C dangling bond (backed by three Si, a C adatom on the hollow site) near the interface of SiO2 on the polar faces of 4H-SiC (model 3), 0.4 Å deep in amorphous SiO2 measured from interface 1, SiO2 on the (0001) Si face of 4H-SiC; HSE06 hybrid DFT (remark: one site in one model; shallow levels aren't counted); equilibrium defect charge at E_F − E_V = 0, referenced to the 4H-SiC valence band 1 e; equilibrium defect charge with E_F aligned to the bottom of the conduction band of 4H-SiC -1 e